DFT results

ScCo4Al3 (P4/mmm) was studied in r2SCAN meta-GGA, where its lattice parameter along the a axis equals 4.079 Å and its c equals 5.828 Å.

Scandium replacing mercury in cinnabar-type mercuric selenide (P3221) (sublattice concentration 1/12) was studied in DFT (PBEsol), where its lattice parameter along the a axis equals 4.132 Å, its c equals 9.925 Å, its avg. dopant–NN distance (2 neighbors) equals 2.659 Å and its per-atom volume change ΔV/V_0 equals -1.946 %.

MnZn3Te4 (P-42m) was studied in DFT (PBEsol), where its lattice parameter along the a axis equals 6.103 Å and its c equals 6.079 Å.

Within HSE06+D3, CaFAt (P4/nmm) is found to have a lattice parameter along the a axis of 4.046 Å, a c of 9.563 Å, a mass per unit volume of 5.709 g/cm^3, a mean NN distance of 2.706 Å and an average interlayer spacing of 9.563 Å.

Within r2SCAN meta-GGA, CaFeNiSi2 (I-4m2) is found to have a lattice parameter along the a axis of 3.885 Å and a c of 9.920 Å.

Within r2SCAN meta-GGA, Ag_Zr (8-fold site) in D88 Zr5Si3 (substituted fraction x = 1/20) is found to have a lattice parameter along the a axis of 7.979 Å, a c of 5.571 Å, an avg. dopant–NN distance (8 neighbors) of 2.844 Å and a per-atom volume change ΔV/V_0 of -0.428 %.

Within r2SCAN meta-GGA, Ga4AsSb3 (Cm) is found to have a lattice parameter along the a axis of 14.76 Å, a lattice constant b of 8.514 Å and a c of 7.359 Å.

Within r2SCAN meta-GGA, Pt4CuAl3 (Fmmm) is found to have a lattice parameter along the a axis of 5.637 Å, a lattice constant b of 5.641 Å, a c of 14.13 Å, a mass per unit volume of 13.67 g/cm^3, a mean NN distance of 2.628 Å and a shortest interatomic contact of 2.605 Å.

Within DFT (PBEsol), GST124 (R-3m) is found to have a lattice parameter along the a axis of 4.246 Å, a c of 38.82 Å, a mass per unit volume of 6.793 g/cm^3, a mean NN distance of 2.982 Å and a shortest interatomic contact of 2.933 Å. As measured, it has a = 4.25, c = 41 Å (trigonal) and a density of 6.467 g/cm³ (stable, layered, calculated from lattice parameters).

BeCdGeO4 (I-4) was studied in r2SCAN meta-GGA, where its lattice parameter along the a axis equals 4.827 Å and its c equals 7.260 Å.

Within r2SCAN meta-GGA, GaAl5P4As2 (P3m1) is found to have a lattice parameter along the a axis of 3.919 Å and a c of 19.19 Å.

Within DFT (PBEsol), Re_Ni (site 1 of 2) in SrNi4O8 (R-3m) (substituted fraction x = 1/8) is found to have a lattice parameter along the a axis of 5.749 Å, a c of 17.46 Å, an avg. dopant–NN distance (6 neighbors) of 1.927 Å and a per-atom volume change ΔV/V_0 of 2.640 %.

BaSr2Zn4 (Immm) was studied in r2SCAN meta-GGA, where its lattice parameter along the a axis equals 4.482 Å, its lattice constant b equals 4.606 Å, its c equals 20.39 Å, its mass per unit volume equals 4.529 g/cm^3, its mean NN distance equals 2.958 Å and its shortest interatomic contact equals 2.662 Å.

Cs2Al2P2S (C2/m) was studied in HSE06 hybrid DFT, where its lattice parameter along the a axis equals 13.12 Å, its lattice constant b equals 3.979 Å and its c equals 8.755 Å.

Sc2Al (P6_3/mmc) was studied in r2SCAN meta-GGA, where its lattice parameter along the a axis equals 4.892 Å and its c equals 6.166 Å. When it is measured, a = 4.888, c = 6.166 Å (Ni2In type, powder, X-ray diffraction).

Within r²SCAN+D3(BJ), Ga_Si in SiSSe (C2/m) (substituted fraction x = 1/12) is found to have a lattice parameter along the a axis of 11.42 Å, a lattice constant b of 5.707 Å, a c of 5.518 Å, an avg. dopant–NN distance (4 neighbors) of 2.339 Å and a per-atom volume change ΔV/V_0 of -0.426 %.

Sn_Zn in Mg3PtPd2Zn3 (P-62m) (substituted fraction x = 1/9) was studied in r2SCAN meta-GGA, where its lattice parameter along the a axis equals 7.549 Å, its c equals 2.899 Å, its avg. dopant–NN distance (13 neighbors) equals 2.916 Å and its per-atom volume change ΔV/V_0 equals 2.084 %.

La5Ga4Al (P4/mmm) was studied in r2SCAN meta-GGA, where its lattice parameter along the a axis equals 3.769 Å, its c equals 19.00 Å, its mass per unit volume equals 6.154 g/cm^3, its mean NN distance equals 3.268 Å and its shortest interatomic contact equals 3.262 Å.

P_O (site 2 of 3) in GeS2O8 (C2/m) (substituted fraction x = 1/24) was studied in r²SCAN+D3(BJ) (remark: doubtful), where its lattice parameter along the a axis equals 9.236 Å and its lattice constant b equals 7.233 Å.

Ba2Pd6AuB (R-3m) was studied in r2SCAN meta-GGA, where its lattice parameter along the a axis equals 5.893 Å and its c equals 19.98 Å.

Within r2SCAN meta-GGA, Bi substituting for Mg in MgCdTe2 (Pmc21) (1 in 8) is found to have a lattice parameter along the a axis of 4.639 Å, a lattice constant b of 8.021 Å, a c of 7.594 Å, an avg. dopant–NN distance (4 neighbors) of 3.151 Å and a per-atom volume change ΔV/V_0 of 2.284 %.

Within DFT (PBEsol), V2Pt3Pd (Cmmm) is found to have a lattice parameter along the a axis of 3.847 Å, a lattice constant b of 11.44 Å, a c of 3.848 Å, a mass per unit volume of 15.56 g/cm^3, a mean NN distance of 2.658 Å and a shortest interatomic contact of 2.617 Å.

Fe6Co (R-3) was studied in DFT (PBEsol), where its lattice parameter along the a axis equals 10.46 Å, its c equals 2.422 Å, its mass per unit volume equals 8.553 g/cm^3, its mean NN distance equals 2.418 Å and its shortest interatomic contact equals 2.418 Å.

BaCoRhGe2 (I-4m2) was studied in r2SCAN meta-GGA, where its lattice parameter along the a axis equals 4.091 Å, its c equals 12.29 Å, its mass per unit volume equals 7.176 g/cm^3, its mean NN distance equals 2.590 Å and its shortest interatomic contact equals 2.378 Å.